Computed values

We ran spin-polarised G0W0@r2SCAN (with PBEsol+U's spin-orbit coupling added) on CuCrO2 (R-3m) (start: r²SCAN) and found that its r2SCAN+G0W0 band gap with SOC is 2.66 eV, its exchange splitting of the conduction band edge from G0W0 on top of r2SCAN including spin-orbit coupling is 0.00 eV and its E(lowest empty d) − E_CBM (G₀W₀/r²SCAN + SOC) is 0.00 eV. We ran spin-polarised G0W0@r2SCAN (with r2SCAN+U's spin-orbit coupling added) on cubic nickel germanate (#227) (start: r²SCAN) and found that its r2SCAN+G0W0 band gap with SOC is 3.65 eV, its exchange splitting of the conduction band edge from G0W0 on top of r2SCAN including spin-orbit coupling is 0.00 eV and its E(lowest empty d) − E_CBM (G₀W₀/r²SCAN + SOC) is 0.86 eV.